DFT results

We ran r²SCAN on the (001) surface of O6 Pb2 Th1 Zr1 in P4bm, no. 100 and found that its surface formation energy is 0.06 J/m2.
We ran r2SCAN+rVV10 on the (102) surface of As4 Cd1 In2 Sn1 in I$\bar{4}$, no. 82 and found that its surface formation energy is 0.69 J/m2.
We ran r²SCAN on the (10$\bar{1}$0) surface of NiAs-type MgSe in P6$_{3}$/mmc, no. 194 and found that its surface formation energy is 0.69 J/m2.
When the (103) surface of Ba2Bi6O8Se3 in P-4m2 is calculated with r2SCAN+rVV10, the surface formation energy is 0.61 J/m2.
We ran r²SCAN on the (211) surface of Ba1 Cd1 O6 Ti2 in Fm$\bar{3}$m, no. 225 and found that its surface formation energy is 0.64 J/m2.
We ran r2SCAN+rVV10 on the (021) surface of FeSeS in Pmn21 (no spin) (remark: may be polar) and found that its surface formation energy is 1.34 J/m2.
When the (001) surface of Al2 B8 Co7 Fe2 in Imm2, no. 44 is calculated with r²SCAN, the surface formation energy is 2.06 J/m2.
We ran r2SCAN+rVV10 on the (001) surface of As4 B30 P1 Si4 in P$\bar{1}$, no. 2 and found that its surface formation energy is 1.73 J/m2.
We ran r2SCAN+rVV10 on the (010) surface of In11 N12 Y1 in Pmc2$_{1}$, no. 26 and found that its surface formation energy is 1.60 J/m2.
We ran r²SCAN on the (110) surface of BaPbTiNbO6 in F-43m and found that its surface formation energy is 1.16 J/m2.
We ran r²SCAN on the (10$\bar{1}$0) surface of Ge1 Rh3 Sn2 in P$\bar{6}$, no. 174 and found that its surface formation energy is 1.43 J/m2.
When the (041) surface of Li10Au3Zn4GaAl2As10 in C2 is calculated with r²SCAN, the surface formation energy is 0.57 J/m2.